Computed values

| Formula | Space group | Case | Functional | Remark | Result |
|---|---|---|---|---|---|
| ordered Sc0.8Al0.2N | Immm, no. 71 | (010) slab, 6.7 Å thick layer | DFT (PBEsol) | - | CBM depth below vacuum 3.37 eV |
| Ni2WTi | P4/mmm, no. 123 | - | DFT (PBEsol) | - | a 2.632 Å; c lattice constant 7.420 Å; theoretical density 11.27 g/cc; mean NN distance 2.624 Å; minimum atomic pair distance r_min 2.621 Å |
| Al3NiRu | I4mm, no. 107 | (100) slab, 10.7 Å thick layer | DFT (PBE) | - | calculated electronic band gap 0.00 eV |
| Bi2Sb2SeTe5 | C2/m, no. 12 | - | PBE+D3(BJ) | without LO-TO splitting | highest-frequency Γ mode without LO–TO splitting 161 cm-1 |